Computed values

We ran r2SCAN + spin-orbit coupling on MnNi4Pt (Cmmm, orthorhombic) and found that its μ_orb of Mn (spins ∥ b) is 0.028 Bohr magnetons, its μ_orb of Pt (spins ∥ b) is 0.034 Bohr magnetons, its orbital moment per Mn atom (M ∥ a) is 0.023 Bohr magnetons and its orbital moment per Pt atom (M ∥ a) is 0.073 Bohr magnetons.
We ran r2SCAN on BaPtAu3 (P6_3/mmc, hexagonal) and found that its electric field gradient Vzz at Au is -37.4 ×10²¹ V/m², its EFG asymmetry parameter η at the Au site is 0.37, its absolute value of eQV_zz/h at the gold nucleus is 495 MHz and its Au NQR frequency ν_NQR (highest line) is 253 MHz.
We ran r2SCAN+rVV10 on Rb2ErPuTe4 (P2/m, monoclinic) (remark: 4f levels left out) and found that its formation energy E_f calculated with spin–orbit coupling (SOC) is -1.519 eV/atom.
We ran r2SCAN on Sr4Ir2Zn3 (C2/m, monoclinic) and found that its electric field gradient Vzz at Ir is 21.1 ×10²¹ V/m², its EFG asymmetry parameter η at the Ir site is 0.54, its absolute value of eQV_zz/h at the iridium nucleus is 416 MHz and its Ir NQR frequency ν_NQR (highest line) is 218 MHz.
We ran r2SCAN on Ca5Ge2Bi (I4/mcm, tetragonal) and found that its shortest Ge–Ge bond length is 2.67 Å, its nearest-neighbour Ca–Ge distance is 3.08 Å and its nearest-neighbour Ca–Bi distance is 3.36 Å.
When Ba3ScTe5 (P6_3/mcm, hexagonal) is calculated with r2SCAN + spin-orbit coupling (remark: The undoped crystal's own electrons and holes change the coefficient by 10 μV/K or more up to 10²⁰ per cm³ at 300 K, up to 10²¹ at 600 K and up to 10²¹ at 900 K, and the second set's often at heavier doping and lower temperature too. Those values, of which some even have their sign reversed, hang on the overlap, and on giving electrons and holes the same relaxation time. r2SCAN can close a real gap. HSE06 gives these bands no gap), the Seebeck coefficient α at 300 K without doping is -3 μV/K and the Seebeck coefficient α at 600 K without doping is -1 μV/K.
When MgPtNbO6 (P4_2nm, tetragonal) is calculated with HSE06, the largest unsigned sphere-projected magnetic moment among platinum sites is 0.36 Bohr magnetons and the largest unsigned sphere-projected magnetic moment among oxygen sites is 0.14 Bohr magnetons.
When tantalum incorporated on the molybdenum sublattice (Ta_Mo) in Cu2MoO4 (Fddd, orthorhombic) (at the allowed chemical potentials that minimize its formation energy) is calculated with r2SCAN with HSE06 band edges, the midgap formation energy is 1.00 eV.
When Ba3Au2In9 (Immm, orthorhombic) is calculated with r2SCAN, the electric field gradient Vzz at Au is -7.42 ×10²¹ V/m², the EFG asymmetry parameter η at the Au site is 0.68, the absolute value of eQV_zz/h at the gold nucleus is 98.1 MHz and the Au NQR frequency ν_NQR (highest line) is 52.7 MHz.
When TaCo4Al3 (I4/mmm, tetragonal) is calculated with r2SCAN + spin-orbit coupling, the orbital moment of Ta for c-axis magnetisation is 0.016 Bohr magnetons, the orbital moment of Co for c-axis magnetisation is 0.020 Bohr magnetons and the orbital moment per Ta atom (M ∥ a) is 0.012 Bohr magnetons.
We ran r2SCAN on Sc2PtGa3 (Fmmm) and found that its electric field gradient Vzz at Pt is 27.7 ×10²¹ V/m² and its EFG asymmetry parameter η at the Pt site is 0.00.
When Ti2PdPt (P4/mmm, tetragonal) is calculated with r2SCAN, the Néel transition temperature is 132 K, the Curie–Weiss θ is 234 K and the maximum spin-wave velocity is 9.1 km s⁻¹.